HSE06 ΔSCF on r2SCAN+rVV10 geometries gives an N atom (bonded to 2 C and Mo, and to Hf of the surface; one of 2 alike) of intact adsorbed Mo(NtBu)2(NMe2)2 on hydroxylated monoclinic HfO2(-111), with 2.3 terminal OH and 2.3 bridging OH per nm² (coverage 0.57 per nm²) (remark: not checked against measurements) a core-level N 1s binding-energy shift (relative to N bonded to 2 C and Mo in gaseous Mo(NtBu)2(NMe2)2) of -0.25 eV.
PBEsol ΔSCF on r2SCAN+rVV10 geometries gives a Si atom (in a molecule with no bond to the surface; bonded to 2 N and 2 C) of intact adsorbed SiMe2(NMe2)2 on 1 ML H(fcc)/Ru(0001) (adsorbate coverage of 0.99 per nm²) (remark: not checked against measurements; at best metastable, as a reacted form is lower; the hole is probably overscreened in this small cell) a core-level Si 2p3/2 binding-energy shift (relative to Si bonded to 2 N and 2 C in gaseous SiMe2(NMe2)2, after adding the adsorbate-free surface's work function) of -0.22 eV.
r2SCAN+rVV10 gives the band of the rock of CH3 bonded to Si (the 3rd highest in wavenumber of 3 such; one mode per cell) at the reacting site after the step SiMe3(NMe2) → SiMe3* + NMe2* on adsorbate-free GaN(10-10) (slab model with a cell area of 1.0 nm²) (remark: not checked against measurements; the product may have lower forms) an infrared intensity (per cell, field normal to the surface) of 0.0 km/mol.
r²SCAN predicts that one C atom captured by the Si monovacancy in Mo<sub>3</sub>Si (trimolybdenum silicide) (Pm-3n) (C neighboring 6 Mo, incl. Si vacancy formation, μ_C from CH<sub>4</sub> with H<sub>2</sub> as product, μ_Si from pure Si) (remark: not checked against measurements) has a solution energy (without zero-point energy) of 6.04 eV and a solution energy (with zero-point energy) of 5.42 eV.
r2SCAN+rVV10 on rescaled r2SCAN geometries gives Ar trapped at a vacancy of N in Ta2N (P-31m) (the lowest of the inequivalent N sites, Ar next to 4 Ta and 2 N, host Ta displaced off the lattice sites) (remark: not checked against measurements; the lowest interstitial has a host atom off its site, which may take a high barrier to reach; in the undisturbed crystal it would dissolve less, bind to vacancies more strongly and perhaps move faster) a binding energy of interstitial Ar to the vacancy (positive if they attract, without zero-point energy) of 1.20 eV and a binding energy of interstitial Ar to the vacancy (positive if they attract, with zero-point energy from r2SCAN) of 1.20 eV.
PBEsol on r2SCAN geometries gives Ca migration by the vacancy mechanism in Ru2Al3 (I4/mmm) (on Ru's site, paired with a vacancy of Ru) (remark: the same calculation in r2SCAN missed its lab check) an activation energy of diffusion at a fixed vacancy concentration of 2.36 eV.
RPBE ΔSCF on r2SCAN+rVV10 geometries gives an I atom (bonded to Ti, and to 3 Ir of the surface; one of 2 alike) of intact adsorbed TiI4 on Ir(111), with a quarter layer of O in fcc hollows (2×2) (coverage 0.98 per nm²) (remark: its lab check passed, but had no case like this; at best metastable, as a reacted form is lower; a bond of the surface opens) a core-level I 3d5/2 binding energy (from the Fermi level, calibrated to one measured line) of 619.79 eV.
harmonic transition-state theory on RPBE//rev-vdW-DF2 gives AlH–acac bond cleavage in AlH(acac)*, leaving AlH* and acac*, on Pt(111) (acac: acetylacetonate) (remark: a pose with a barely broken bond is lower; DFT didn't follow the whole path) a log10 of the forward rate constant in s⁻¹ (200 °C) of 0.7, a log10 of the forward rate constant in s⁻¹ (300 °C) of 3.1 and a log10 of the forward rate constant in s⁻¹ (400 °C) of 4.8.